Nb12ZnGa3 [Pmmm] | r2SCAN meta-GGA | mean atoms-in-molecules (AIM) charge on Nb: 0.29 e | mean atoms-in-molecules (AIM) charge on Zn: -0.75 e | mean atoms-in-molecules (AIM) charge on Ga: -0.89 e
orthorhombic La3PtO7 [Cmcm, No. 63] | r2SCAN meta-GGA | mean atoms-in-molecules (AIM) charge on La: 2.15 e | mean atoms-in-molecules (AIM) charge on Pt: 1.75 e | mean atoms-in-molecules (AIM) charge on O: -1.17 e
orthorhombic Sr2CaPt [Pnma, No. 62] | r2SCAN meta-GGA | mean atoms-in-molecules (AIM) charge on Sr: 1.08 e | mean atoms-in-molecules (AIM) charge on Ca: 0.68 e | mean atoms-in-molecules (AIM) charge on Pt: -2.84 e
SnTeS4 [P2/m] | r²SCAN+rVV10 | mean atoms-in-molecules (AIM) charge on Sn: 1.67 e | mean atoms-in-molecules (AIM) charge on Te: 1.25 e | mean atoms-in-molecules (AIM) charge on S: -0.73 e
orthorhombic Ta3Cr [Immm, No. 71] | r2SCAN meta-GGA | mean atoms-in-molecules (AIM) charge on Ta: 0.10 e | mean atoms-in-molecules (AIM) charge on Cr: -0.30 e
orthorhombic Y2Cd3Pb3 [Pmmm, No. 47] | r2SCAN meta-GGA | mean atoms-in-molecules (AIM) charge on Y: 1.53 e | mean atoms-in-molecules (AIM) charge on Cd: -0.32 e | mean atoms-in-molecules (AIM) charge on Pb: -0.71 e
rhombohedral EuGa2Sb2O7 [R32, No. 155] | r2SCAN meta-GGA | mean atoms-in-molecules (AIM) charge on Eu: 1.75 e | mean atoms-in-molecules (AIM) charge on Ga: 1.93 e | mean atoms-in-molecules (AIM) charge on Sb: 1.84 e | mean atoms-in-molecules (AIM) charge on O: -1.33 e
monoclinic NiGa2S4 [C2, No. 5] | r2SCAN meta-GGA | mean atoms-in-molecules (AIM) charge on Ni: 0.82 e | mean atoms-in-molecules (AIM) charge on Ga: 1.31 e | mean atoms-in-molecules (AIM) charge on S: -0.86 e
C6H7N2NaO6 [P-1] | r²SCAN+rVV10 | mean atoms-in-molecules (AIM) charge on Na: 0.89 e | mean atoms-in-molecules (AIM) charge on C: 0.98 e | mean atoms-in-molecules (AIM) charge on O: -1.27 e | mean atoms-in-molecules (AIM) charge on N: -1.29 e | mean atoms-in-molecules (AIM) charge on H: 0.49 e
monoclinic C10H19Cl2N5O2 [P21, No. 4] | r²SCAN+rVV10 | mean atoms-in-molecules (AIM) charge on C: 0.60 e | mean atoms-in-molecules (AIM) charge on H: 0.24 e | mean atoms-in-molecules (AIM) charge on O: -1.27 e | mean atoms-in-molecules (AIM) charge on N: -1.30 e | mean atoms-in-molecules (AIM) charge on Cl: -0.77 e
monoclinic BaAs2Se4 [Cc, No. 9] | r²SCAN+rVV10 | mean atoms-in-molecules (AIM) charge on Ba: 1.49 e | mean atoms-in-molecules (AIM) charge on As: 0.47 e | mean atoms-in-molecules (AIM) charge on Se: -0.61 e
orthorhombic Zr3Ti2Cu3 [Immm, No. 71] | r2SCAN meta-GGA | mean atoms-in-molecules (AIM) charge on Zr: 0.99 e | mean atoms-in-molecules (AIM) charge on Ti: 0.55 e | mean atoms-in-molecules (AIM) charge on Cu: -1.36 e
tetragonal HfNbRu2 [P4/mmm, No. 123] | r2SCAN meta-GGA | mean atoms-in-molecules (AIM) charge on Hf: 1.55 e | mean atoms-in-molecules (AIM) charge on Nb: 1.13 e | mean atoms-in-molecules (AIM) charge on Ru: -1.34 e
monoclinic Hf5TiN5 [C2/m, No. 12] | r2SCAN meta-GGA | mean atoms-in-molecules (AIM) charge on Hf: 1.63 e | mean atoms-in-molecules (AIM) charge on Ti: 1.74 e | mean atoms-in-molecules (AIM) charge on N: -1.98 e
monoclinic Cu2Zn8Al [C2/m, No. 12] | r2SCAN meta-GGA | mean atoms-in-molecules (AIM) charge on Cu: -0.16 e | mean atoms-in-molecules (AIM) charge on Zn: -0.06 e | mean atoms-in-molecules (AIM) charge on Al: 0.83 e
monoclinic Sc2Zr4Ge3C3 [C2/c, No. 15] | r2SCAN meta-GGA | mean atoms-in-molecules (AIM) charge on Sc: 1.62 e | mean atoms-in-molecules (AIM) charge on Zr: 1.72 e | mean atoms-in-molecules (AIM) charge on Ge: -1.18 e | mean atoms-in-molecules (AIM) charge on C: -2.19 e
rhombohedral CsYTeSe [R3m, No. 160] | r²SCAN+rVV10 | mean atoms-in-molecules (AIM) charge on Cs: 0.76 e | mean atoms-in-molecules (AIM) charge on Y: 1.93 e | mean atoms-in-molecules (AIM) charge on Te: -1.30 e | mean atoms-in-molecules (AIM) charge on Se: -1.39 e
Y2NiIr3Si4 [P-4m2] | r2SCAN meta-GGA | mean atoms-in-molecules (AIM) charge on Y: 1.81 e | mean atoms-in-molecules (AIM) charge on Ni: -0.28 e | mean atoms-in-molecules (AIM) charge on Ir: -2.37 e | mean atoms-in-molecules (AIM) charge on Si: 0.94 e
Sc2Mn3Fe [Cmcm] | r2SCAN meta-GGA | mean atoms-in-molecules (AIM) charge on Sc: 1.41 e | mean atoms-in-molecules (AIM) charge on Mn: -0.61 e | mean atoms-in-molecules (AIM) charge on Fe: -0.98 e
rhombohedral BaAuGa2 [R-3m, No. 166] | r2SCAN meta-GGA | mean atoms-in-molecules (AIM) charge on Ba: 1.22 e | mean atoms-in-molecules (AIM) charge on Au: -1.11 e | mean atoms-in-molecules (AIM) charge on Ga: -0.05 e
BiMn2OsO8 [Cmmm] | r²SCAN+U | mean atoms-in-molecules (AIM) charge on Bi: 2.40 e | mean atoms-in-molecules (AIM) charge on Mn: 1.84 e | mean atoms-in-molecules (AIM) charge on Os: 2.52 e | mean atoms-in-molecules (AIM) charge on O: -1.08 e
monoclinic C9H10N2O4S [P21, No. 4] | r²SCAN+rVV10 | mean atoms-in-molecules (AIM) charge on C: 0.51 e | mean atoms-in-molecules (AIM) charge on H: 0.25 e | mean atoms-in-molecules (AIM) charge on O: -1.17 e | mean atoms-in-molecules (AIM) charge on N: -1.32 e | mean atoms-in-molecules (AIM) charge on S: 0.27 e
tetragonal IrAl5 [I4/mcm, No. 140] | r2SCAN meta-GGA | mean atoms-in-molecules (AIM) charge on Ir: -5.74 e | mean atoms-in-molecules (AIM) charge on Al: 1.15 e
tetragonal Y2Ni4Ge3P [P4mm, No. 99] | r2SCAN meta-GGA | mean atoms-in-molecules (AIM) charge on Y: 1.73 e | mean atoms-in-molecules (AIM) charge on Ni: -0.28 e | mean atoms-in-molecules (AIM) charge on Ge: -0.48 e | mean atoms-in-molecules (AIM) charge on P: -0.91 e
trigonal LaYGeCl2 [P3m1, No. 156] | r²SCAN+rVV10 | mean atoms-in-molecules (AIM) charge on La: 1.70 e | mean atoms-in-molecules (AIM) charge on Y: 1.86 e | mean atoms-in-molecules (AIM) charge on Ge: -1.97 e | mean atoms-in-molecules (AIM) charge on Cl: -0.80 e
monoclinic LaTm3S6 [P21/m, No. 11] | r2SCAN meta-GGA | mean atoms-in-molecules (AIM) charge on La: 1.93 e | mean atoms-in-molecules (AIM) charge on Tm: 1.99 e | mean atoms-in-molecules (AIM) charge on S: -1.32 e
rhombohedral MgAgAu4Al2 [R-3m, No. 166] | r2SCAN meta-GGA | mean atoms-in-molecules (AIM) charge on Mg: 1.64 e | mean atoms-in-molecules (AIM) charge on Ag: 0.15 e | mean atoms-in-molecules (AIM) charge on Au: -1.28 e | mean atoms-in-molecules (AIM) charge on Al: 1.66 e
cubic W6AlGe [Pm-3, No. 200] | r2SCAN meta-GGA | mean atoms-in-molecules (AIM) charge on W: -0.21 e | mean atoms-in-molecules (AIM) charge on Al: 1.81 e | mean atoms-in-molecules (AIM) charge on Ge: -0.55 e
orthorhombic ZnScRhO4 [Imma, No. 74] | r2SCAN meta-GGA | mean atoms-in-molecules (AIM) charge on Zn: 1.35 e | mean atoms-in-molecules (AIM) charge on Sc: 2.08 e | mean atoms-in-molecules (AIM) charge on Rh: 1.31 e | mean atoms-in-molecules (AIM) charge on O: -1.18 e
monoclinic Au(AsF6)F [P21/c, No. 14] | r²SCAN+rVV10 | mean atoms-in-molecules (AIM) charge on Au: 1.30 e | mean atoms-in-molecules (AIM) charge on As: 3.25 e | mean atoms-in-molecules (AIM) charge on F: -0.65 e
Mg2In3CrS8 [R-3m] | r2SCAN meta-GGA | mean atoms-in-molecules (AIM) charge on Mg: 1.68 e | mean atoms-in-molecules (AIM) charge on In: 1.47 e | mean atoms-in-molecules (AIM) charge on Cr: 1.46 e | mean atoms-in-molecules (AIM) charge on S: -1.16 e
CuSbF6 [P-31c] | r2SCAN meta-GGA | mean atoms-in-molecules (AIM) charge on Cu: 1.07 e | mean atoms-in-molecules (AIM) charge on Sb: 3.23 e | mean atoms-in-molecules (AIM) charge on F: -0.72 e